Calculated properties

compound	symmetry	theory	result
PdGeTeO6	P-31c, no. 163	DFT-r2SCAN	band-gap shift per unit pressure 0.3 meV/GPa; calculated dE_g/d ln V -0.04 eV; calculated direct band gap deformation potential ∂E_g,dir/∂ln V -0.11 eV; logarithmic derivative of the magnetic moment with respect to volume 0.01; modulus of hydrostatic compression 140 GPa
ZrRuIrAl	F-43m, no. 216	DFT-r2SCAN	band-gap shift per unit pressure 6.1 meV/GPa; calculated dE_g/d ln V -1.35 eV; calculated direct band gap deformation potential ∂E_g,dir/∂ln V -1.53 eV; modulus of hydrostatic compression 220 GPa
Rb2PbO3	Cmc21, no. 36	DFT-r2SCAN	band-gap shift per unit pressure 53.3 meV/GPa; calculated dE_g/d ln V -2.29 eV; calculated direct band gap deformation potential ∂E_g,dir/∂ln V -2.29 eV; modulus of hydrostatic compression 43.1 GPa
Ba2TaVS6	C2/m, no. 12	DFT-r2SCAN	band-gap shift per unit pressure -44.6 meV/GPa; calculated dE_g/d ln V 2.59 eV; calculated direct band gap deformation potential ∂E_g,dir/∂ln V 2.16 eV; logarithmic derivative of the magnetic moment with respect to volume 0.63; modulus of hydrostatic compression 58.1 GPa